DFT results

Pb3SbBr3 (space group P21/m) by r2SCAN+rVV10 => mean Bader charge (Pb) 0.89 e, mean Bader charge (Sb) -0.77 e, mean Bader charge (Br) -0.63 e
Ca-Zr-Bi compound CaZrBi (space group I4/mmm) by r2SCAN+rVV10 => mean Bader charge (Ca) 1.34 e, mean Bader charge (Zr) 0.52 e, mean Bader charge (Bi) -1.86 e
Nd2Pd3Ge5 (space group Ibam) by r2SCAN => mean Bader charge (Nd) 1.58 e, mean Bader charge (Pd) -0.75 e, mean Bader charge (Ge) -0.19 e
scandium germanide (Sc5Ge4) (space group C2/m) by r2SCAN => mean Bader charge (Sc) 1.40 e, mean Bader charge (Ge) -1.75 e
Mg-Co-Ag compound Mg8CoAg2 (space group Immm) by r2SCAN => mean Bader charge (Mg) 1.35 e, mean Bader charge (Co) -4.15 e, mean Bader charge (Ag) -3.33 e
M′-SmTaO4 by r2SCAN => mean Bader charge (Sm) 2.27 e, mean Bader charge (Ta) 2.97 e, mean Bader charge (O) -1.31 e
LaCuSi (space group I41md) by r2SCAN => mean Bader charge (La) 1.52 e, mean Bader charge (Cu) -0.55 e, mean Bader charge (Si) -0.97 e
strontium chromium molybdenum oxide (Sr4CrMoO8) (space group C2/m) by r2SCAN+U => mean Bader charge (Sr) 1.59 e, mean Bader charge (Cr) 1.88 e, mean Bader charge (Mo) 2.58 e, mean Bader charge (O) -1.35 e